First-principles data

* MgZn2O3 (100) surface (space group Imm2), top layer MgZn2O3, then MgZn2O3, from the bulk band edges: HSE E_vac − E_VBM 6.74 eV
* Fe2Se3S (space group Pm), (100) surface, ending in Se over Fe, from the bulk band edges: HSE E_vac − E_VBM 5.86 eV
* BaIn2O4 (001) surface (space group P21/c), top layer O, then BaIn2O2, from the bulk band edges: r²SCAN E_vac − E_VBM 5.53 eV
* SrMg2O3 (011) surface (space group Immm), top layer half a layer of Sr, then O, from the bulk band edges: r²SCAN E_vac − E_VBM 3.69 eV
* Sr2VN3 (001) surface (space group C2/c), top layer N, then Sr, from the bulk band edges: HSE E_vac − E_VBM 4.47 eV
* NiCr2Se4 (space group C2/m), (40-1) surface, ending in half a plane of Ni over Se, from the bulk band edges: r²SCAN E_vac − E_VBM 5.13 eV
* BiMoO4F (20-1) surface (space group C2/m), top layer O, then Bi, from the bulk band edges: r²SCAN E_vac − E_VBM 7.14 eV
* strontium magnesium fluoride (100) surface (space group Cmcm), top layer SrMgF4, then SrMgF4, from the bulk band edges: HSE E_vac − E_VBM 8.62 eV
* CaTiF5 (space group C2/c), (11-2) surface, ending in F over F and F, from the bulk band edges: r²SCAN+U E_vac − E_VBM 5.42 eV
* AgTiO(AsO4) (space group C2/c), (11-1) slab, top layer O, then Ti, from the bulk band edges: HSE E_vac − E_VBM 7.08 eV
* huntite-type cerium scandium borate (10-11) surface, top layer O, then O and B, from the bulk band edges: r²SCAN+U E_vac − E_VBM 5.11 eV
* CaNiH3BP2O10 (10-1) surface (space group C2/c), top layer O (out of 3 O), then PO, H, 2 O (out of 3 O) and O, from the bulk band edges: HSE E_vac − E_VBM 10.36 eV
* Hf2NiRuSb2 (001) surface (space group I-42d), top layer NiRu, then Hf2Sb2, from the bulk band edges: r²SCAN E_vac − E_VBM 4.06 eV
* BiSiTe3 (0001) surface (space group P-31m), top layer 3 Te, then Si, from the bulk band edges: r²SCAN+rVV10 E_vac − E_VBM 5.04 eV
* CoFeO(PO4) (space group Pnma), (010) slab, top layer half a layer of Co, then O, from the bulk band edges: r²SCAN+U E_vac − E_VBM 6.89 eV
* Ni2SiO4 (space group Fd-3m), (110) surface, ending in half a plane of NiO2 over NiSiO2, from the bulk band edges: r²SCAN+U E_vac − E_VBM 7.48 eV